Simulation summary

When CuSi2 in Fm-3m, #225 is calculated with r²SCAN, the E_f is 0.25 eV per atom.

We ran r2SCAN+rVV10 on HfMoO5 in P-1, #2 and found that its E_f is -2.81 eV per atom.

We ran r²SCAN on K4LiSn2N3 in C2, #5 and found that its E_f is -0.20 eV per atom.

When Cd3GaCr8AsS15 in Pm is calculated with r²SCAN, the E_f is -0.96 eV per atom.

We ran r2SCAN+rVV10 on CsKAg4Te2Se in C2/m and found that its E_f is -0.56 eV per atom.

We ran r²SCAN on Mn2SnGe in P21 and found that its E_f is 0.03 eV per atom.

We ran r2SCAN+rVV10 on MnSc2HfSe6 in R3, #146 and found that its E_f is -1.59 eV per atom.

When Sc2GeS5 in C2/m, #12 is calculated with r2SCAN+rVV10, the E_f is -1.51 eV per atom.

When Cu2Cd2O5 in Fdd2 is calculated with r²SCAN, the E_f is -0.87 eV per atom.

We ran r²SCAN on SrSiF6·2H2O in C2/m, #12 and found that its E_f is -2.59 eV per atom.

When CoSi2Bi in Immm, #71 is calculated with r2SCAN+rVV10, the E_f is 0.34 eV per atom.

We ran r2SCAN+rVV10 on SnMo3SiN5 in P-1 and found that its E_f is -0.69 eV per atom.

When Cs2Cm2O5 in C2/m, #12 is calculated with r²SCAN, the E_f is -2.42 eV per atom.

We ran r²SCAN on Mn4NiIrAs in P4/mmm, #123 and found that its E_f is -0.30 eV per atom.

When TaNbN2 in P-6m2, #187 is calculated with r²SCAN, the E_f is -1.34 eV per atom.

We ran r2SCAN+rVV10 on Li2MgAs2 in Cmc2_1, #36 and found that its E_f is -0.64 eV per atom.

We ran r²SCAN on Ti3Cr3SnGeSi in P-6 and found that its E_f is -0.37 eV per atom.

When MgPdC in P4/mmm is calculated with r²SCAN, the E_f is -0.07 eV per atom.

We ran r²SCAN on La2NbO5 in I4/m, #87 and found that its E_f is -3.38 eV per atom.

When Zr2PON in Pmma is calculated with r2SCAN+rVV10, the E_f is -2.28 eV per atom.

When copper stannate in Cc, #9 is calculated with r2SCAN+rVV10, the E_f is -1.38 eV per atom.

We ran r²SCAN on LaRuSiO5 in P2_1/c, #14 and found that its E_f is -2.57 eV per atom.

We ran r²SCAN on V4CrRh in P-3m1, #164 and found that its E_f is -0.22 eV per atom.

We ran HSE06 on Fe2GaO4 in P4_122, #91 and found that its E_f is -1.78 eV per atom.

When Zr2Bi in I4/mmm, #139 is calculated with r²SCAN, the E_f is -0.42 eV per atom.

We ran r²SCAN on CsCl-type VMn (spin-restricted) and found that its E_f is -0.14 eV per atom.

We ran r²SCAN on LiMn2CuAs2 in P4/nmm, #129 and found that its E_f is -0.46 eV per atom.

When BaMn3S4 in Cmc2_1, #36 is calculated with r²SCAN, the E_f is -1.42 eV per atom.

When TiGe3 in P2_1/m, #11 is calculated with r²SCAN, the E_f is -0.26 eV per atom.

We ran r2SCAN+rVV10 on spinel MnSc2Se4 and found that its E_f is -1.67 eV per atom.

We ran r2SCAN+rVV10 on bismuth in P-3c1, #165 and found that its E_f is 0.08 eV per atom.

We ran r²SCAN on V2FeC2 in I4/mmm and found that its E_f is -0.38 eV per atom.